* Al7BN8 [Cm, no. 8], Ga at the Al position (GaAl), an ordered alloy, on the 4b site with 4 N neighbours at a mean 1.90 Å: DD-RSH-CAM trap level Et − Ev (3+/2+) 0.35 eV, trap depth Ec − Et (3+/2+) 5.57 eV, trap level Et − Ev (2+/0) 1.36 eV, trap depth Ec − Et (2+/0) 4.56 eV
* germanium substituting for tin in a free-standing black-phosphorus-like puckered SnSe monolayer: HSE06 (remark: an unsure charge correction; such values missed their lab check) trap level Et − Ev (2+/0) -0.22 eV, trap depth Ec − Et (2+/0) 1.82 eV, CTL (+2/0) w.r.t. vacuum -4.99 eV
* cubic diamond (C), substitutional Co impurity (CoC), in its lowest form at each charge: HSE06 trap level Et − Ev (0/1−) 3.30 eV, linear pressure coefficient of ε(0/-1) − E_VBM 6 meV/GPa, linear pressure coefficient of E_CBM − ε(0/-1) 0 meV/GPa
* Fe interstitial within a freestanding 2H-MoSe2 monolayer: dielectric-dependent range-separated hybrid r²SCAN (remark: the same atoms are lower as another defect; such values missed their lab check) trap level Et − Ev (1+/0) 1.39 eV, trap depth Ec − Et (1+/0) 1.04 eV, CTL (+1/0) w.r.t. vacuum -4.59 eV, trap level Et − Ev (0/1−) 1.81 eV, trap depth Ec − Et (0/1−) 0.62 eV, CTL (0/-1) w.r.t. vacuum -4.17 eV
* interstitially incorporated Ru in H-containing amorphous SiOCN (11% H), mean over cells' lowest sites: HSE06 on r²SCAN geometries (remark: not checked against measurements; the glass is a bond-switching model) trap level Et − Ev (2+/1+) 1.11 eV, trap level Et − Ev (1+/0) 1.90 eV, trap level Et − Ev (0/1−) 3.52 eV
* monoclinic HfO2 [P2_1/c, no. 14], C in an interstitial position (C(i)), in its lowest form at each charge: r²SCAN (remark: not checked against measurements) trap level Et − Ev (2+/1+) 2.70 eV, linear pressure coefficient of ε(+2/+1) − E_VBM -8 meV/GPa, linear pressure coefficient of E_CBM − ε(+2/+1) 14 meV/GPa
* N_O defect in amorphous Ga2O3, at an O site originally bonded to Ga at 1.83 Å, Ga at 1.90 Å, Ga at 1.93 Å: r²SCAN (remark: a learned potential made the glass; not checked against measurements, and a related check on crystals missed; one site in one model) trap level Et − Ev (1+/1−) 0.96 eV
* F adatom on free-standing monolayer 2H-WSe2: HSE06 (remark: such values missed their lab check) trap level Et − Ev (1+/0) 0.18 eV, trap depth Ec − Et (1+/0) 1.89 eV, CTL (+1/0) w.r.t. vacuum -5.29 eV, trap level Et − Ev (0/1−) 0.73 eV, trap depth Ec − Et (0/1−) 1.35 eV, CTL (0/-1) w.r.t. vacuum -4.74 eV
* beta-Si3N4, O at the N position paired with Mg at the Si position (ON–MgSi), in its lowest form at each charge: DD-r²SCAN (remark: not checked against measurements) trap level Et − Ev (1+/0) 0.57 eV, linear pressure coefficient of ε(+1/0) − E_VBM -4 meV/GPa, linear pressure coefficient of E_CBM − ε(+1/0) 18 meV/GPa
* zinc-blende BN, Cl in an interstitial position (Cl(i)): G₀W₀@r²SCAN + r²SCAN relaxation energies (remark: a lower state may be missing; the host's gap may be too narrow; not converged with the cell's size; not checked against measurements) trap level Et − Ev (1+/0) 3.95 eV
* Re on Hf's site beside a vacancy of S in free-standing monolayer 1T-HfS2: r²SCAN+rVV10+SOC (remark: such values missed their lab check) trap level Et − Ev (2+/1+) 0.51 eV, trap depth Ec − Et (2+/1+) 1.05 eV, CTL (+2/+1) w.r.t. vacuum -6.13 eV, trap level Et − Ev (1+/0) 0.88 eV, trap depth Ec − Et (1+/0) 0.69 eV, CTL (+1/0) w.r.t. vacuum -5.77 eV
* alpha-Al2O3 [R-3c, no. 167], P at the Al position (PAl): HSE06 (remark: the host's gap may be too narrow) trap level Et − Ev (2+/0) 4.73 eV, trap depth Ec − Et (2+/0) 3.38 eV, trap level Et − Ev (2−/4−) 7.17 eV, trap depth Ec − Et (2−/4−) 0.94 eV
* zinc-blende ZnSe [F-43m], interstitial Si: DD-RSH-CAM (remark: a lower state may be missing; a charge may not be stable; this method missed its lab check) trap level Et − Ev (1−/2−) 2.93 eV, trap depth Ec − Et (1−/2−) 0.15 eV
* I substituting for P in free-standing puckered monolayer black phosphorus: r²SCAN+rVV10 (remark: such values missed their lab check) trap level Et − Ev (0/1−) 1.20 eV, trap depth Ec − Et (0/1−) -0.17 eV, CTL (0/-1) w.r.t. vacuum -4.00 eV
* diamond cubic Si [Fd-3m], interstitial Y, net spin 2 μB at charge +1 and 3 μB at charge 0: HISS (remark: the spin is unsure; this method missed its lab check) trap level Et − Ev (1+/0) 1.19 eV, trap depth Ec − Et (1+/0) 0.22 eV
* α-quartz SiO2 [P3221], As on Si's site next to a vacancy of O, net spin 1 μB at charge +2 and 0 μB at charge +1, in a metastable form at charge +1: DD-r²SCAN (remark: it has rearranged away from the named sites; an unsure charge correction) trap level Et − Ev (2+/1+) 2.72 eV, trap depth Ec − Et (2+/1+) 7.86 eV